Calculated properties

compound	symmetry	functional	result
BaAc2BeS5	I4/mcm, tetragonal	DFT-r2SCAN	hole mass (in the ab plane) 0.83 m_e; hole mass (along c) 0.98 m_e
Cs4GeS4	P42/nmc, tetragonal	r2SCAN+rVV10	hole mass (in the ab plane) 3.0 m_e; hole mass (along c) 2.0 m_e
BiNiO3	P-1, triclinic	r2SCAN+U	hole mass (at 32° from a) 3.1 m_e; hole mass (at 32° from c) 3.5 m_e; hole mass (at 16° from the normal to the ac plane) 3.9 m_e
CoMnCrO4	P4122, tetragonal	r2SCAN+U	hole mass (in the ab plane) 9.5 m_e; hole mass (along c) 3.1 m_e
LaMg2MnH8	P-3m1	DFT-r2SCAN	hole mass (in the ab plane) 9.1 m_e; hole mass (along c) 1.2 m_e
Cd2GeS4	I-42m	r2SCAN+rVV10	hole mass (in the ab plane) 1.2 m_e; hole mass (along c) 0.83 m_e
AgBiCdF6	P-6, hexagonal	DFT-r2SCAN	hole mass (in the ab plane) 46 m_e; hole mass (along c) 7.0 m_e
LaMgAl11O19	P63mc	DFT-r2SCAN	hole mass (in the ab plane) 6.4 m_e; hole mass (along c) 0.86 m_e